{"compound": "Pb5Ge4Si3", "space_group": "P3m1, no. 156", "system": "with the lattice vectors of Sn5Ge4Si3", "method": "r²SCAN+SOC", "density of states within about 0.4 eV of the Fermi level [states/eV per atom]": 0.220}
{"compound": "Ba3MoS6", "space_group": "C2/m, no. 12", "method": "GGA-PBEsol", "energy of formation [eV per atom]": -1.34}
{"compound": "NaLi2Zr3Rh3Sn3", "space_group": "Imm2", "system": "at 12 GPa", "method": "PBEsol+DMFT", "largest lasting moment of a d shell in the paramagnet [μB]": 0.036, "largest instantaneous moment of a d shell [μB]": 1.180}
{"compound": "ordered Ga0.25Al0.75As", "space_group": "Cm, no. 8", "method": "r²SCAN", "mean distance from the As site to its 4 nearest neighbours [Å]": 2.458}
{"compound": "corundum vanadium sesquioxide", "system": "biaxially strained by -2% in the (10-10) plane", "method": "MACE-MPA-0 (machine-learned potential)", "lowest optical phonon at the zone centre (negative if imaginary) [cm⁻¹]": 166.1}
{"compound": "YRh3B2", "space_group": "P6/mmm", "method": "PBEsol+SOC", "density of states within about 0.2 eV of the Fermi level [states/eV per atom]": 0.393}
{"compound": "Ta2VN3", "space_group": "Ima2, no. 46", "method": "GGA-PBEsol", "remark": "without LO-TO splitting", "top optical phonon [cm⁻¹]": 740}
{"compound": "Ta2NbRu3Ni3Cu3", "space_group": "P-1, no. 2", "method": "HSE", "energy of formation [eV per atom]": -0.22}
{"compound": "Pb3Ge2Si", "space_group": "P3m1, no. 156", "method": "PET-OMat-S (machine-learned potential)", "volume [Å³ per atom]": 32.6}
{"compound": "Cd5SSe4", "space_group": "I-4", "method": "BEEF-vdW", "mean electron mass [electron masses]": 0.07}
{"compound": "AlGaNb2O8", "space_group": "Cm", "method": "PET-MAD-S 1.6 (machine-learned potential)", "lowest optical phonon at the zone centre (negative if imaginary) [cm⁻¹]": 113.7}
{"compound": "NaLiTa2S4", "space_group": "P-3m1, no. 164", "method": "optB88-vdW", "remark": "without LO-TO splitting", "top optical phonon [cm⁻¹]": 445}
{"compound": "SrCaY2Au4Zn4", "space_group": "C2/m, no. 12", "system": "biaxially strained by +2.4% in the (001) plane", "method": "SOGGA", "energy relative to the unstrained cell [meV/atom]": 7.161, "mean in-plane stress, positive in tension [GPa]": 2.326}
{"compound": "antifluorite sodium selenide", "method": "GGA-PBEsol", "highest zone-centre vibration of the computed cell [cm⁻¹]": 181.0}
{"compound": "Fe5Ga", "space_group": "C2/m", "system": "+2.4% uniaxial strain along [010]", "method": "MN15-L", "net moment [μB per atom]": 2.26}
{"compound": "Al6PAs2Sb3", "space_group": "P3m1, no. 156", "system": "+1.5% biaxial strain in (0001), no Poisson relaxation", "method": "GGA-PBEsol", "computed band gap [eV]": 0.21}